Relaxed structures from a DFT study of Y on Al's site at the threading mixed (a+c) dislocation in AlN (P63mc)

They can include metastable forms and reference structures, such as a clean host or a free molecule. Learned potentials proposed many of the starting structures, and made any amorphous part.

The defect in the dipole's cell (Al335N336Y), relaxed in r2SCAN:
672
Lattice="18.421 -18.8895 1.8583 18.7425 18.8895 -2.6399 0 0 9.9566" pbc="T T T"
N 22.887 11.66 -1.554
N 16.706 11.735 -1.475
Al 27.476 7.273 -1.401
N 19.826 11.696 -1.432
N 15.296 14.488 -1.372
Al 25.93 9.871 -1.275
N 18.457 14.415 -1.256
N 21.545 14.378 -1.289
Al 24.435 7.214 -1.081
Al 13.499 9.935 -1.142
Al 26.072 4.583 -1.029
Al 15.114 7.199 -0.995
Al 22.872 9.876 -1.004
Al 24.453 12.529 -1.028
N 17.293 17.143 -0.976
N 20.376 17.096 -0.983
Al 18.262 7.211 -0.882
Al 21.37 7.203 -0.909
Al 16.656 9.913 -0.941
Al 19.786 9.894 -0.894
Al 15.138 12.642 -0.934
Al 27.899 2.029 -0.773
Al 16.839 4.514 -0.793
Al 19.963 4.518 -0.763
Al 23.04 4.523 -0.834
Al 18.296 12.596 -0.8
Al 21.4 12.571 -0.829
Al 31.53 1.011 -0.658
Al 24.855 1.855 -0.66
Al 34.505 0.977 -0.647
Al 18.689 1.82 -0.571
Al 21.777 1.821 -0.591
Al 16.944 15.324 -0.609
Al 20.057 15.282 -0.584
Al 29.556 -0.511 -0.478
Al 23.592 -0.878 -0.364
Al 26.655 -0.808 -0.36
N 32.088 4.829 -0.417
Al 18.891 18.006 -0.283
Al 25.46 -3.568 -0.086
Al 9.438 0.45 -0.069
Al 33.495 3.758 -0.133
N 30.388 -4.294 0.001
N 7.098 4.413 -0.013
Al 28.649 -3.473 0.143
Al 6.546 0.775 0.053
Al 3.489 0.864 0.057
Al 27.192 -6.252 0.206
Al 13.181 -3.675 0.23
Y 30.602 3.392 0.312
N 28.897 4.713 0.279
N 8.839 7.098 0.311
Al 5.433 3.535 0.388
N 10.377 4.267 0.486
N 27.435 7.282 0.475
N 10.41 9.913 0.472
Al 30.358 -6.138 0.564
N 8.71 -4.657 0.623
Al 8.621 3.43 0.605
N 25.89 9.897 0.609
Al 11.766 -6.361 0.698
Al 7.197 6.205 0.706
N 11.968 7.112 0.662
N 7.164 -7.263 0.782
N 26.052 4.555 0.849
N 24.414 7.215 0.804
N 13.522 9.939 0.775
N 32.629 -1.623 0.901
Al 29.021 6.408 0.88
N 15.129 7.188 0.918
N 22.847 9.892 0.887
N 24.403 12.568 0.86
Al 10.251 -9.002 0.962
Al 10.266 -3.869 0.986
N 13.682 4.409 0.969
N 18.272 7.206 1.021
N 21.367 7.201 0.986
Al 27.468 9.029 1.036
N 16.664 9.919 0.966
N 19.778 9.904 1.005
N 15.155 12.661 0.974
Al 32.222 -3.442 1.103
N 27.982 1.96 1.116
N 16.86 4.493 1.115
N 19.979 4.504 1.137
N 23.048 4.508 1.057
Al 10.364 6.12 1.05
N 18.282 12.617 1.102
N 21.366 12.598 1.067
Al 8.738 -6.406 1.193
N 5.81 -4.569 1.158
N 31.461 1.247 1.245
N 24.887 1.821 1.238
Al 11.939 8.967 1.207
N 34.508 1.012 1.254
N 12.504 1.61 1.333
N 15.613 1.762 1.319
N 18.711 1.801 1.331
N 21.802 1.802 1.31
Al 25.988 6.352 1.303
N 20.006 15.318 1.316
N 16.902 15.352 1.296
N 29.547 -0.572 1.388
Al 27.654 3.774 1.4
Al 13.559 6.254 1.425
Al 24.408 8.989 1.367
Al 13.519 11.774 1.371
N 7.787 -1.965 1.495
N 20.535 -0.906 1.543
N 23.614 -0.9 1.535
N 26.673 -0.836 1.533
Al 12.164 3.437 1.546
Al 22.932 6.307 1.547
Al 15.078 9.016 1.465
Al 22.905 11.655 1.535
N 4.714 -1.834 1.599
N 11.323 -1.326 1.634
N 14.359 -0.992 1.636
N 17.448 -0.916 1.574
Al 34.252 -0.819 1.598
Al 16.718 6.312 1.602
Al 19.843 6.31 1.638
Al 18.223 9.009 1.584
Al 21.332 8.99 1.553
Al 16.693 11.718 1.595
Al 19.825 11.685 1.647
N 18.843 18.048 1.615
N 22.33 -14.388 1.709
N 19.23 -14.337 1.717
Al 7.372 -3.745 1.721
N 22.355 -3.618 1.748
Al 15.327 3.581 1.723
Al 24.62 3.634 1.651
N 33.351 3.751 1.743
Al 15.262 14.442 1.691
N 19.255 -3.61 1.761
N 25.488 -3.593 1.822
Al 31.31 -0.584 1.798
N 9.412 0.483 1.793
Al 18.457 3.613 1.782
Al 21.555 3.612 1.761
Al 18.434 14.388 1.818
Al 21.532 14.356 1.794
Al 18.836 -17.985 1.937
N 16.231 -14.254 1.854
N 20.938 -11.683 1.869
N 24.083 -11.736 1.935
N 22.555 -9.018 1.94
N 20.948 -6.314 1.882
N 24.073 -6.321 1.93
N 16.182 -3.628 1.865
N 6.554 0.817 1.942
Al 26.493 1.007 1.892
N 17.849 -11.632 1.958
N 19.438 -8.984 1.956
N 17.853 -6.297 1.96
Al 4.381 -3.643 1.973
N 28.668 -3.49 2.04
Al 14.132 0.835 2.014
N 3.505 0.895 1.956
Al 17.205 0.899 1.997
Al 20.293 0.908 1.985
Al 23.386 0.919 1.953
Al 29.575 1.328 1.988
Al 33.049 1.966 2.029
N 16.357 -8.955 2.119
N 25.699 -9.03 2.068
N 27.221 -6.268 2.115
N 13.155 -3.751 2.097
Al 17.274 17.114 2.099
Al 20.351 17.07 2.093
Al 20.742 -15.298 2.209
N 14.795 -11.552 2.219
N 14.783 -6.329 2.178
Al 19.027 -1.799 2.217
Al 22.11 -1.799 2.198
Al 25.199 -1.762 2.218
Al 28.28 -1.653 2.234
Al 11.171 0.523 2.18
Al 17.699 -15.26 2.287
Al 15.955 -1.82 2.286
Al 9.488 -1.495 2.335
Al 6.335 -1.018 2.276
Al 3.23 -0.926 2.329
N 5.45 3.571 2.295
Al 19.378 -12.577 2.441
Al 22.476 -12.617 2.424
N 13.269 -8.951 2.434
Al 20.823 -4.505 2.386
Al 23.943 -4.498 2.417
Al 12.904 -1.962 2.394
Al 20.987 -9.9 2.511
Al 19.411 -7.194 2.525
Al 22.512 -7.211 2.503
N 30.408 -6.142 2.487
Al 17.749 -4.498 2.456
N 8.633 3.434 2.495
N 30.341 3.628 2.489
Al 16.323 -12.514 2.614
N 11.729 -11.575 2.645
Al 17.905 -9.868 2.608
Al 24.107 -9.932 2.563
Al 25.65 -7.2 2.616
N 11.714 -6.328 2.577
Al 27.116 -4.424 2.574
N 7.224 6.224 2.615
Al 16.352 -7.186 2.687
Al 14.723 -4.542 2.65
Al 8.188 1.59 2.651
Al 5.105 1.742 2.654
Al 2.022 1.8 2.654
Al 31.862 4.58 2.745
Al 27.248 -9.95 2.761
N 10.201 -8.977 2.843
N 10.14 -3.648 2.758
N 28.952 6.345 2.767
Al 14.85 -9.822 2.863
Al 28.8 -7.126 2.879
N 27.421 8.991 2.918
Al 13.316 -12.441 3.013
Al 13.296 -7.192 3
N 32.165 -3.45 2.982
N 10.419 6.122 2.973
N 8.683 -6.351 3.072
Al 11.702 -4.541 3.094
Al 30.426 -4.31 3.09
Al 7.098 4.373 3.05
N 11.974 8.956 3.124
Al 11.786 -9.837 3.245
N 25.924 6.313 3.19
N 27.512 3.656 3.276
N 13.586 6.24 3.335
N 24.369 8.971 3.256
N 13.544 11.783 3.288
Al 10.261 -7.234 3.439
N 12.145 3.448 3.438
N 22.889 6.282 3.443
Al 8.808 7.085 3.372
N 15.095 9.015 3.376
N 21.312 8.983 3.449
N 22.888 11.66 3.425
N 34.212 -0.773 3.493
N 24.547 3.587 3.541
Al 29.097 4.589 3.46
N 16.713 6.298 3.507
N 19.818 6.293 3.538
N 18.221 9.009 3.486
Al 10.381 9.906 3.534
N 16.706 11.736 3.503
N 19.826 11.697 3.546
N 7.274 -3.659 3.587
N 15.304 3.561 3.629
Al 10.422 4.294 3.571
Al 27.483 7.239 3.553
N 15.295 14.492 3.606
Al 8.829 -4.617 3.74
N 31.285 -0.563 3.666
N 18.422 3.588 3.686
N 21.505 3.579 3.66
Al 11.949 7.121 3.722
Al 25.934 9.862 3.701
N 18.456 14.418 3.723
N 21.545 14.378 3.69
N 18.849 -17.952 3.838
N 26.432 0.943 3.799
N 29.516 1.271 3.847
Al 13.499 9.935 3.836
Al 7.213 -7.247 3.881
N 4.313 -3.597 3.865
N 14.105 0.801 3.909
N 17.169 0.865 3.896
N 20.248 0.873 3.886
N 23.333 0.877 3.854
N 33.013 2.036 3.912
Al 26.061 4.582 3.933
Al 24.435 7.212 3.897
Al 32.638 -1.674 3.993
Al 13.659 4.45 4.031
Al 15.113 7.199 3.984
Al 16.656 9.914 4.037
Al 22.873 9.875 3.973
Al 24.454 12.526 3.95
Al 15.139 12.643 4.041
N 20.375 17.097 3.995
N 17.29 17.151 4.004
N 20.743 -15.271 4.112
N 18.986 -1.834 4.116
N 22.072 -1.834 4.099
N 25.166 -1.807 4.119
N 28.245 -1.714 4.129
N 11.153 0.555 4.055
Al 23.037 4.521 4.143
Al 18.262 7.212 4.096
Al 21.369 7.203 4.069
Al 19.786 9.894 4.084
Al 21.4 12.571 4.149
N 17.657 -15.233 4.185
N 15.913 -1.859 4.182
N 9.428 -1.384 4.238
N 6.276 -0.964 4.178
N 3.174 -0.88 4.229
Al 27.889 2.02 4.23
Al 16.839 4.513 4.185
Al 19.961 4.518 4.215
Al 18.296 12.597 4.178
N 19.369 -12.561 4.339
N 22.485 -12.595 4.327
Al 5.824 -4.593 4.256
N 17.706 -4.529 4.35
N 20.794 -4.528 4.287
N 23.927 -4.522 4.324
N 12.884 -2.018 4.273
Al 34.478 0.979 4.338
Al 31.388 1.238 4.32
Al 24.85 1.851 4.317
N 20.979 -9.894 4.411
N 19.385 -7.205 4.422
N 22.503 -7.219 4.407
Al 12.504 1.675 4.403
Al 15.595 1.792 4.394
Al 18.687 1.819 4.407
Al 21.775 1.82 4.387
Al 16.943 15.329 4.368
Al 20.057 15.282 4.394
N 16.291 -12.517 4.504
N 17.878 -9.869 4.502
N 24.118 -9.926 4.47
N 25.661 -7.212 4.529
N 14.661 -4.579 4.535
N 27.117 -4.458 4.49
Al 29.565 -0.524 4.491
N 8.136 1.653 4.542
Al 17.367 -17.045 4.568
N 16.305 -7.207 4.576
Al 7.735 -2.04 4.595
Al 20.512 -0.889 4.621
Al 23.592 -0.88 4.614
Al 26.657 -0.81 4.616
N 1.974 1.842 4.553
N 5.062 1.788 4.553
N 27.276 -9.959 4.678
Al 4.685 -1.867 4.676
Al 11.293 -1.209 4.73
Al 14.345 -0.951 4.713
Al 17.43 -0.893 4.652
N 31.837 4.679 4.653
Al 18.891 18.007 4.696
Al 19.236 -14.371 4.802
Al 22.341 -14.417 4.783
N 14.799 -9.852 4.751
N 28.833 -7.143 4.798
Al 19.239 -3.595 4.84
Al 22.333 -3.601 4.822
N 13.238 -12.507 4.898
Al 20.944 -11.699 4.947
N 13.239 -7.224 4.885
Al 25.46 -3.57 4.892
Al 9.438 0.451 4.91
Al 33.387 3.719 4.851
Al 16.18 -14.315 4.956
Al 17.861 -11.66 5.043
Al 24.074 -11.75 5.003
Al 19.441 -8.989 5.037
Al 22.545 -9.018 5.014
Al 17.853 -6.291 5.045
Al 20.937 -6.304 4.96
Al 24.052 -6.309 5.002
N 11.618 -4.624 4.963
N 30.388 -4.295 4.983
Al 16.179 -3.604 4.951
Al 6.545 0.777 5.032
Al 3.486 0.866 5.036
N 7.094 4.413 4.965
N 11.735 -9.868 5.127
Al 25.676 -9.031 5.136
Al 28.645 -3.476 5.121
Al 16.37 -8.973 5.21
Al 27.191 -6.255 5.185
Al 13.18 -3.678 5.209
Al 14.811 -11.629 5.315
N 10.202 -7.269 5.319
Al 14.801 -6.315 5.273
N 28.969 4.645 5.338
N 8.838 7.098 5.289
Al 5.427 3.536 5.365
N 27.421 7.264 5.43
Al 13.307 -8.978 5.527
Al 30.358 -6.14 5.543
N 10.375 4.267 5.464
N 10.409 9.913 5.45
N 8.71 -4.662 5.601
Al 8.619 3.43 5.583
N 11.967 7.112 5.64
N 25.889 9.892 5.584
Al 11.773 -11.621 5.738
Al 11.765 -6.366 5.677
Al 7.195 6.205 5.684
N 7.166 -7.269 5.761
Al 30.543 3.904 5.769
N 26.042 4.564 5.813
Al 29.005 6.427 5.838
N 24.412 7.215 5.785
N 13.522 9.937 5.753
N 24.404 12.566 5.837
Al 10.254 -9.013 5.944
N 32.636 -1.613 5.896
N 13.682 4.408 5.948
N 15.128 7.188 5.896
N 16.665 9.916 5.944
N 22.847 9.891 5.865
Al 10.266 -3.873 5.965
N 23.046 4.508 6.036
Al 10.364 6.12 6.028
N 18.271 7.205 5.999
N 21.366 7.201 5.964
Al 27.465 9.018 6.007
N 19.777 9.903 5.983
N 21.366 12.597 6.045
N 15.158 12.652 5.95
N 5.811 -4.572 6.136
Al 32.221 -3.44 6.075
N 27.951 1.94 6.118
N 16.859 4.493 6.093
N 19.978 4.504 6.115
N 18.282 12.616 6.081
Al 8.739 -6.41 6.171
N 34.484 1.031 6.247
N 31.413 1.376 6.228
N 24.88 1.824 6.219
Al 11.939 8.966 6.185
N 12.504 1.61 6.311
N 15.612 1.762 6.297
N 18.71 1.8 6.31
N 21.8 1.801 6.288
Al 25.983 6.352 6.288
Al 24.407 8.99 6.346
Al 13.519 11.771 6.348
N 16.901 15.35 6.274
N 20.006 15.317 6.295
N 29.546 -0.549 6.361
Al 27.602 3.735 6.358
Al 13.558 6.254 6.403
Al 15.078 9.015 6.444
N 17.315 -17.002 6.466
N 7.788 -1.966 6.473
N 20.534 -0.907 6.521
N 23.614 -0.901 6.514
N 26.669 -0.843 6.509
Al 12.164 3.437 6.524
Al 22.93 6.308 6.525
Al 21.332 8.99 6.531
Al 22.905 11.655 6.513
N 4.715 -1.835 6.577
N 11.323 -1.327 6.612
N 14.359 -0.993 6.615
N 17.448 -0.917 6.553
Al 34.255 -0.805 6.585
Al 24.616 3.636 6.631
Al 16.718 6.311 6.58
Al 19.842 6.31 6.617
Al 18.224 9.008 6.562
Al 16.695 11.713 6.573
Al 19.825 11.685 6.625
N 18.842 18.046 6.594
N 22.32 -14.388 6.687
N 19.201 -14.338 6.696
Al 7.373 -3.747 6.698
N 19.254 -3.612 6.739
N 22.355 -3.619 6.726
Al 31.313 -0.55 6.722
Al 15.326 3.581 6.701
Al 21.553 3.612 6.74
N 33.394 3.795 6.733
Al 15.268 14.425 6.668
N 16.139 -14.27 6.841
N 20.931 -11.686 6.847
N 16.181 -3.63 6.844
N 25.486 -3.596 6.801
N 9.411 0.482 6.772
Al 18.456 3.613 6.761
Al 18.436 14.386 6.796
Al 21.533 14.355 6.773
Al 18.829 -17.982 6.918
N 24.08 -11.737 6.913
N 17.833 -11.642 6.935
N 19.433 -8.989 6.934
N 22.553 -9.02 6.918
N 17.85 -6.302 6.939
N 20.946 -6.316 6.861
N 24.072 -6.323 6.908
N 6.554 0.816 6.921
N 3.504 0.894 6.934
Al 23.381 0.918 6.931
Al 26.477 0.991 6.872
Al 29.579 1.339 6.91
N 25.698 -9.03 7.047
Al 4.382 -3.644 6.951
N 28.67 -3.484 7.02
Al 14.132 0.835 6.992
Al 17.204 0.899 6.975
Al 20.291 0.907 6.963
Al 33.026 2.021 7.008
N 16.347 -8.969 7.098
N 27.222 -6.267 7.095
N 13.155 -3.753 7.076
Al 17.275 17.11 7.079
Al 20.352 17.068 7.071
Al 20.726 -15.297 7.185
N 14.769 -11.593 7.195
N 14.781 -6.333 7.157
Al 19.026 -1.8 7.195
Al 22.109 -1.8 7.176
Al 25.197 -1.767 7.196
Al 28.284 -1.645 7.205
Al 11.171 0.522 7.158
Al 17.652 -15.256 7.255
Al 15.954 -1.821 7.264
Al 9.489 -1.497 7.313
Al 6.336 -1.019 7.254
Al 3.231 -0.926 7.307
N 5.451 3.571 7.272
Al 19.369 -12.578 7.419
Al 22.472 -12.617 7.402
N 13.264 -8.961 7.41
Al 17.748 -4.501 7.434
Al 20.822 -4.506 7.364
Al 23.942 -4.5 7.395
Al 12.904 -1.963 7.372
Al 20.984 -9.902 7.489
Al 24.106 -9.932 7.541
Al 19.409 -7.197 7.503
Al 22.511 -7.212 7.481
N 30.408 -6.146 7.465
N 8.633 3.434 7.473
Al 16.31 -12.528 7.596
N 11.708 -11.577 7.612
Al 17.9 -9.875 7.586
Al 25.65 -7.2 7.594
N 11.712 -6.332 7.556
Al 14.722 -4.545 7.629
Al 27.118 -4.421 7.552
Al 8.188 1.59 7.629
Al 5.105 1.741 7.631
Al 2.022 1.801 7.63
N 30.436 3.807 7.567
N 7.225 6.224 7.593
Al 27.247 -9.951 7.74
Al 16.348 -7.194 7.664
N 10.139 -3.651 7.736
Al 32.02 4.716 7.742
N 28.94 6.439 7.71
Al 14.84 -9.841 7.838
N 10.199 -8.983 7.825
Al 28.8 -7.128 7.858
N 27.414 9.008 7.891
Al 13.284 -12.46 7.959
Al 13.295 -7.198 7.978
N 8.682 -6.353 8.049
N 32.176 -3.475 7.953
Al 7.099 4.373 8.028
N 10.419 6.122 7.951
Al 11.701 -4.544 8.072
Al 30.428 -4.315 8.065
N 11.974 8.956 8.102
Al 11.785 -9.841 8.228
N 27.509 3.661 8.212
N 25.935 6.318 8.178
N 24.369 8.973 8.235
N 13.586 6.24 8.313
Al 8.808 7.085 8.35
N 13.544 11.783 8.266
Al 10.259 -7.237 8.418
N 12.145 3.448 8.416
Al 29.006 4.728 8.385
N 22.891 6.282 8.42
N 15.095 9.015 8.354
N 21.312 8.983 8.427
N 34.206 -0.777 8.478
N 24.555 3.593 8.522
Al 10.422 4.294 8.549
N 16.713 6.298 8.486
N 19.819 6.293 8.517
N 18.221 9.008 8.465
Al 10.381 9.906 8.512
N 7.274 -3.661 8.564
N 31.267 -0.652 8.59
N 15.305 3.561 8.608
N 21.508 3.58 8.638
Al 8.829 -4.619 8.718
N 18.423 3.588 8.664
Al 11.95 7.121 8.701
N 18.845 -17.952 8.819
N 4.313 -3.599 8.843
N 23.338 0.88 8.832
N 26.444 0.946 8.776
N 29.61 1.338 8.828
Al 7.214 -7.25 8.858
Al 32.641 -1.736 8.943
N 14.105 0.801 8.887
N 17.17 0.866 8.875
N 20.25 0.874 8.864
N 33.009 2.038 8.904
N 11.153 0.555 9.033
Al 13.659 4.45 9.009
N 20.748 -15.271 9.087
N 17.672 -15.226 9.149
N 18.987 -1.832 9.094
N 22.073 -1.833 9.077
N 25.166 -1.804 9.098
N 28.242 -1.694 9.097
Al 5.825 -4.594 9.234
N 15.914 -1.858 9.16
N 9.429 -1.385 9.216
N 6.277 -0.965 9.156
N 3.175 -0.881 9.207
N 19.373 -12.558 9.316
N 22.487 -12.594 9.304
N 17.708 -4.525 9.327
N 20.795 -4.526 9.265
N 23.928 -4.521 9.303
N 12.885 -2.016 9.251
N 20.982 -9.892 9.389
N 24.119 -9.926 9.448
N 19.388 -7.202 9.4
N 22.505 -7.218 9.385
Al 12.504 1.675 9.381
Al 15.596 1.793 9.372
Al 17.364 -17.035 9.539
N 16.302 -12.497 9.483
N 17.884 -9.862 9.478
N 25.662 -7.211 9.507
N 14.663 -4.575 9.512
N 27.119 -4.452 9.468
N 8.137 1.653 9.519
N 1.979 1.842 9.53
N 5.064 1.788 9.531
N 16.31 -7.198 9.552
Al 7.736 -2.042 9.573
Al 17.431 -0.892 9.63
Al 20.513 -0.888 9.599
N 27.276 -9.959 9.656
N 14.81 -9.826 9.721
Al 4.685 -1.869 9.654
Al 11.294 -1.209 9.708
Al 14.345 -0.95 9.691
Al 19.249 -14.369 9.777
Al 22.345 -14.417 9.761
N 13.253 -12.421 9.821
N 28.833 -7.142 9.776
Al 19.241 -3.592 9.818
Al 22.334 -3.599 9.8
Al 16.23 -14.296 9.93
Al 20.948 -11.697 9.926
N 13.241 -7.215 9.861
Al 20.939 -6.302 9.938
N 11.618 -4.62 9.941
Al 16.181 -3.602 9.928
Al 24.076 -11.749 9.982
Al 17.873 -11.649 10.024
Al 19.446 -8.984 10.015
Al 22.547 -9.017 9.993
Al 17.857 -6.286 10.022
Al 24.053 -6.308 9.981
N 11.74 -9.845 10.108
Al 25.677 -9.03 10.114
Al 16.379 -8.959 10.187
Al 14.829 -11.591 10.292
N 10.201 -7.26 10.297
Al 14.805 -6.31 10.25
Al 13.315 -8.965 10.506
Al 11.79 -11.592 10.723
N 17.327 -16.996 11.438
